Computed values

Q: What does r²SCAN give for the N–H complex (N_{O}–H_{i}) in cubic scandium sesquioxide in Ia-3 (charge 0, C1 symmetry, local vibrational mode: the highest of 2, mainly a stretch of N-H)?
A: The v = 0 → 1 transition wavenumber in this mode's one-dimensional anharmonic potential is 3155 cm^-1, the anharmonic first-overtone frequency is 6143 cm^-1, the anharmonic fundamental ν_01 after H → D isotopic substitution is 2336 cm^-1, the anharmonic H/D frequency ratio is 1.350 and the anharmonic frequency shift relative to the harmonic value is -4.9 %.

Q: What does r²SCAN give for the vacancy–H complex (Va_{O}–H_{i}) in alpha-quartz silicon(IV) oxide (charge +1, C1 symmetry, local vibrational mode: the highest of 2 found about its light atoms, mainly a stretch of Si-H) (remark: further local modes may be missing)?
A: The v = 0 → 1 transition wavenumber in this mode's one-dimensional anharmonic potential is 2248 cm^-1, the anharmonic first-overtone frequency is 4435 cm^-1, the anharmonic fundamental ν_01 after H → D isotopic substitution is 1630 cm^-1, the anharmonic H/D frequency ratio is 1.379 and the anharmonic frequency shift relative to the harmonic value is -2.7 %.